Simulation summary

| crystal | space group | system | method | result |
|---|---|---|---|---|
| Zr2NiPt | Pmc21 | - | mBEEF | DOS within ~0.2 eV of EF 0.734 states/eV per atom |
| LuPt2Al | Fm-3m | on the lattice of ScPt2Al | PBEsol | DOS within ~0.2 eV of EF 0.403 states/eV per atom; average band velocity magnitude at EF 8.196 10⁵ m/s |